Calculated properties

trigonal Ti2CBr2 (P-3m1)
functional: r2SCAN+rVV10, from the optical spectrum
plasma energy of the free electrons: 2.16 eV

AgTeS (Pmn21)
functional: r2SCAN meta-GGA
formation energy: -0.04 eV/atom

tetragonal PtHg (P4/mmm)
functional: r2SCAN meta-GGA
calculated band gap: 0.00 eV

K2SrZn2O4 (C2/m)
functional: HSE06 hybrid DFT
calculated band gap: 3.52 eV

berlinite (AlPO4)
functional: r2SCAN+rVV10
magnetic moment: 0.00 μB/atom

tetragonal ZrGeAs (P4/nmm)
functional: r2SCAN meta-GGA
resistivity at 300 K: 20.2 μΩ cm

trigonal Sr2Mg7P (P-3), wavelength: 850, thickness: 10
functional: r2SCAN, from the optical spectrum
plasma energy of the free electrons: 3.91 eV

trigonal GaGeSe (P-3m1)
functional: optB86b-vdW
density: 4.99 g/cm³
energy above competing phases: 11 meV/atom